First-principles data

Within r2SCAN, GaP (F-43m) with C on 1.56% of the Ga sites (3.9×10²⁰ cm⁻³) (periodic array of neutral dopants, at the undoped r2SCAN lattice, site symmetry -43m) (remark: not checked against measurements) is found to have a mean nearest-neighbor distance of C of 2.034 Å, a displacement of C from the lattice site of 0.00 Å and a mean nearest-neighbor distance of the replaced atom in the undoped host of 2.361 Å.